Simulation summary

amorphous SiO2 with 4.1 Si-CH3 per nm², C atom (in C5H8O2; bonded to 3 H and C; one of 2 alike) of reacted acetylacetone (enol) (turned into C6H11O2 (with CH3 from the slab, on Si)), coverage 0.69 per nm² by r²SCAN ΔSCF on r²SCAN+rVV10 geometries (remark: not checked against measurements; one small patch, and a learned potential made the glass; other products may be lower) -> carbon 1s core-electron binding energy shift (ΔCEBE) relative to the C site bonded to 3 H and one C in gaseous H(acac), 1.50 Å from its non-hydrogen neighbor -1.05 eV, initial-state part of the C 1s shift (relative to C bonded to 3 H and C in gaseous Hacac, 1.50 Å from its heavy neighbour) -0.52 eV, final-state (screening) part of the C 1s shift (relative to C bonded to 3 H and C in gaseous Hacac, 1.50 Å from its heavy neighbour) -0.53 eV